{"formula": "Ru(CH3)Cl3* fragmentation step giving RuCl3* + CH3* on a RuAl(110) slab with an Al/Ru mixed termination", "xc": "harmonic transition-state theory on optB88-vdW//rev-vdW-DF2", "remark": "the same calculation in rev-vdW-DF2 missed its lab check on barriers", "log10(k1/s⁻¹), forward step, T = 200 °C": 6.1, "log10(k1/s⁻¹), forward step, T = 300 °C": 7.4, "log10(k1/s⁻¹), forward step, T = 400 °C": 8.3, "log10 of the reverse rate coefficient in s⁻¹ per surface site at 300 °C, for unit coverages of the reacting species": 11.1}
{"formula": "reaction Ir(acac)(CO)2* → Ir(acac)(CO)* + CO* on Ir(211) precovered with 7.7 CO per nm²", "case": "1.82 nm² cell, acac: acetylacetonate", "xc": "harmonic transition-state theory on optB88-vdW//rev-vdW-DF2", "remark": "the same calculation in rev-vdW-DF2 missed its lab check on clean surfaces' barriers; an adsorbed state may be short-lived; it may split as it lands; may be too fast, as any rise to the separated fragments isn't counted", "log10(k1/s⁻¹), forward step, T = 200 °C": 12.5, "log10(k1/s⁻¹), forward step, T = 300 °C": 12.7, "log10(k1/s⁻¹), forward step, T = 400 °C": 12.7}
{"formula": "reaction Cu(dmap)2* → Cu(CH3N(CH3)CH2CH(CH2)O)(dmap)* + H* on Al-terminated θ-CuAl2(001) precovered with 5.5 C2H5 per nm²", "case": "1.83 nm² cell, dmap: 1-dimethylamino-2-propoxide", "xc": "harmonic transition-state theory on RPBE//rev-vdW-DF2", "remark": "the surface itself rearranges; the layer rearranges into a higher form than its reference, and a lower one may exist; an adsorbed state may be short-lived; it may split as it lands; may be too fast, as any rise to the separated fragments isn't counted; the reactant is unbound in this method, so this means little", "log10(k1/s⁻¹), forward step, T = 200 °C": -0.5, "log10(k1/s⁻¹), forward step, T = 300 °C": 2.0, "log10(k1/s⁻¹), forward step, T = 400 °C": 3.7}
{"formula": "the reaction CH3CH2OH* → CH3CH2O* + H* on Rh(111) precovered with 1.3 hfac per nm²", "case": "1.57 nm² cell, hfac: hexafluoroacetylacetonate", "xc": "harmonic transition-state theory on optB88-vdW//rev-vdW-DF2", "remark": "the same calculation in rev-vdW-DF2 missed its lab check on clean surfaces' barriers", "log10(k1/s⁻¹), forward step, T = 200 °C": 2.8, "log10(k1/s⁻¹), forward step, T = 300 °C": 4.6, "log10(k1/s⁻¹), forward step, T = 400 °C": 5.9, "log10 of the reverse rate coefficient in s⁻¹ per surface site at 300 °C, for unit coverages of the reacting species": 4.0}
{"formula": "the reaction Co(iPr-amd)2* → Co(iPr-amd)* + iPr-amd* on Si-terminated CoSi2(111) precovered with 6.1 H per nm²", "case": "1.49 nm² cell, iPr-amd: N,N'-diisopropylacetamidinate", "xc": "harmonic transition-state theory on rev-vdW-DF2", "remark": "this method missed its lab check on clean surfaces' barriers; the barrier may be far too high, as the path may not begin at the reactant's lowest pose; a lower path may have been missed; may be too fast, as any rise to the separated fragments isn't counted", "log10(k1/s⁻¹), forward step, T = 200 °C": 5.1, "log10(k1/s⁻¹), forward step, T = 300 °C": 6.3, "log10(k1/s⁻¹), forward step, T = 400 °C": 7.1}
{"formula": "the reaction Ni(tmeda)(C2H5)Cl* → Ni(tmeda)Cl* + C2H5* on Ni(111)", "case": "tmeda: tetramethylethylenediamine", "xc": "harmonic transition-state theory on RPBE//rev-vdW-DF2", "remark": "the barrier may be too low, as DFT didn't follow the whole path", "log10(k1/s⁻¹), forward step, T = 200 °C": 9.9, "log10(k1/s⁻¹), forward step, T = 300 °C": 10.4, "log10(k1/s⁻¹), forward step, T = 400 °C": 10.7, "log10 of the reverse rate coefficient in s⁻¹ per surface site at 300 °C, for unit coverages of the reacting species": 1.0}
{"formula": "reaction Ni(tmeda)Cl2* → NiCl2* + tmeda* on Ni/Si-terminated NiSi(111) precovered with 2.6 Si per nm²", "case": "1.54 nm² cell, tmeda: tetramethylethylenediamine", "xc": "harmonic transition-state theory on r2SCAN+rVV10//rev-vdW-DF2", "remark": "the same calculation in rev-vdW-DF2 missed its lab check on clean surfaces' barriers; an adsorbed state may be short-lived; the saddle has no imaginary mode on a rigid slab; the surface itself rearranges; DFT didn't follow the whole path; may be too fast, as any rise to the separated fragments isn't counted; may be bound too weakly, as this method favours another spin; further bonds break past the saddle", "log10(k1/s⁻¹), forward step, T = 200 °C": 2.1, "log10(k1/s⁻¹), forward step, T = 300 °C": 4.0, "log10(k1/s⁻¹), forward step, T = 400 °C": 5.4}
{"formula": "reaction SiH3CH3* → SiH2CH3* + H* on Si-terminated PtSi(011) (axes b < a < c) precovered with 3.8 CH3 per nm²", "case": "1.58 nm² cell", "xc": "harmonic transition-state theory on r2SCAN+rVV10//rev-vdW-DF2", "remark": "the same calculation in rev-vdW-DF2 missed its lab check on clean surfaces' barriers", "log10(k1/s⁻¹), forward step, T = 200 °C": 7.9, "log10(k1/s⁻¹), forward step, T = 300 °C": 8.5, "log10(k1/s⁻¹), forward step, T = 400 °C": 9.0, "log10 of the reverse rate coefficient in s⁻¹ per surface site at 300 °C, for unit coverages of the reacting species": -3.9, "log10(sr) at 300 °C, with sr the reactive sticking coefficient without blocking by the layer": -3.6}
{"formula": "dissociation of SiH3Cl* into SiH3* and Cl* on the Si-terminated (112) surface of tetragonal MoSi2 precovered with 8.1 Cl atoms/nm²", "case": "1.24 nm² cell", "xc": "harmonic transition-state theory on rev-vdW-DF2", "remark": "this method missed its lab check on clean surfaces' barriers; the surface itself rearranges; the layer has a lower arrangement that the search missed; may include a further rebuilding of the surface", "log10(k1/s⁻¹), forward step, T = 200 °C": -13.9, "log10(k1/s⁻¹), forward step, T = 300 °C": -9.5, "log10(k1/s⁻¹), forward step, T = 400 °C": -6.3}
{"formula": "the reaction WO2(C2H5)Cl* + H* → WO2Cl* + C2H6* on W(110)", "xc": "harmonic transition-state theory on rev-vdW-DF2", "remark": "this method missed its lab check on barriers", "log10 of the forward rate constant in s⁻¹ at 200 °C, per site at unit coverages": -3.0, "log10 of the forward rate constant in s⁻¹ at 300 °C, per site at unit coverages": -0.1, "log10 of the forward rate constant in s⁻¹ at 400 °C, per site at unit coverages": 1.9, "log10 of the reverse rate coefficient in s⁻¹ per surface site at 300 °C, for unit coverages of the reacting species": 1.4}
{"formula": "scission of surface-bound CH3OH into surface-bound CH3 and OH on Mo(110) predosed with I to 6.2 atoms/nm²", "case": "1.12 nm² cell", "xc": "harmonic transition-state theory on rev-vdW-DF2", "remark": "this method missed its lab check on clean surfaces' barriers; only an estimate, as no saddle converged", "log10(k1/s⁻¹), forward step, T = 200 °C": 3.3, "log10(k1/s⁻¹), forward step, T = 300 °C": 5.2, "log10(k1/s⁻¹), forward step, T = 400 °C": 6.5, "log10 of the reverse rate coefficient in s⁻¹ per surface site at 300 °C, for unit coverages of the reacting species": -6.1, "log10(sr) at 300 °C, with sr the reactive sticking coefficient without blocking by the layer": -7.5}
{"formula": "CH2C(CH2)NH(a) → CH2C(CH2)N(a) + H(a) on the Al-terminated (100) face of NiAl", "xc": "harmonic transition-state theory on r2SCAN+rVV10//rev-vdW-DF2", "remark": "the same calculation in rev-vdW-DF2 missed its lab check on barriers", "log10(k1/s⁻¹), forward step, T = 200 °C": 0.2, "log10(k1/s⁻¹), forward step, T = 300 °C": 2.5, "log10(k1/s⁻¹), forward step, T = 400 °C": 4.1, "log10 of the reverse rate coefficient in s⁻¹ per surface site at 300 °C, for unit coverages of the reacting species": -4.2}
{"formula": "the reaction AlH(Me-amd)* → AlH* + Me-amd* on Co(0001)", "case": "Me-amd: N,N'-dimethylacetamidinate", "xc": "harmonic transition-state theory on r2SCAN+rVV10//rev-vdW-DF2", "remark": "the same calculation in rev-vdW-DF2 missed its lab check on barriers", "log10(k1/s⁻¹), forward step, T = 200 °C": 0.0, "log10(k1/s⁻¹), forward step, T = 300 °C": 1.7, "log10(k1/s⁻¹), forward step, T = 400 °C": 2.9, "log10 of the reverse rate coefficient in s⁻¹ per surface site at 300 °C, for unit coverages of the reacting species": 9.7}
{"formula": "AlCl3* → AlCl2* + Cl* on the Al-terminated Al3Ta(110) surface with 8.6 CH3/nm² preadsorbed", "case": "1.4 nm² cell", "xc": "harmonic transition-state theory on optB88-vdW//rev-vdW-DF2", "remark": "the same calculation in rev-vdW-DF2 missed its lab check on clean surfaces' barriers; an adsorbed state may be short-lived; the layer has a lower arrangement that the search missed; no saddle was found on the path; may be too fast, as any rise to the separated fragments isn't counted", "log10(k1/s⁻¹), forward step, T = 200 °C": -10.7, "log10(k1/s⁻¹), forward step, T = 300 °C": -6.7, "log10(k1/s⁻¹), forward step, T = 400 °C": -3.9}
{"formula": "ZrI* decomposition to Zr* + I* on Si-terminated ZrSi2(021) (axis convention c < a < b)", "xc": "harmonic transition-state theory on RPBE//rev-vdW-DF2", "log10(k1/s⁻¹), forward step, T = 200 °C": -2.1, "log10(k1/s⁻¹), forward step, T = 300 °C": 0.5, "log10(k1/s⁻¹), forward step, T = 400 °C": 2.2, "log10 of the reverse rate coefficient in s⁻¹ per surface site at 300 °C, for unit coverages of the reacting species": 6.5}
{"formula": "the reaction NH3* + O* → NH2* + OH* on Sc/Si-terminated ScSi(010) (axes c < a < b)", "xc": "harmonic transition-state theory on RPBE//rev-vdW-DF2", "remark": "a lower minimum lies just before the saddle", "log10 of the forward rate constant in s⁻¹ at 200 °C, per site at unit coverages": 8.2, "log10 of the forward rate constant in s⁻¹ at 300 °C, per site at unit coverages": 8.8, "log10 of the forward rate constant in s⁻¹ at 400 °C, per site at unit coverages": 9.2}